DFT results

Within PET-OMAD-S (machine-learned potential), In₂Te₂S (#8) is found to have a formation energy referenced to the Imm2 phases of In₂Te₃ and In₂S₃ of 21.72 meV atom⁻¹.